| Compound | Space group | System | Method | Density of states within about 0.2 eV of the Fermi energy [states/eV per atom] | Mean carrier speed at the Fermi energy [10⁵ m/s] | Elastic strain energy [meV per atom] | Mean in-plane normal stress in the tension-positive convention [GPa] |
|---|---|---|---|---|---|---|---|
| TaN | P6<sub>3</sub>/mmc, hexagonal | biaxially strained by -4.5% in the (0001) plane | GGA-PBEsol | 0.177 | 6.217 | 119.7 | -43.62 |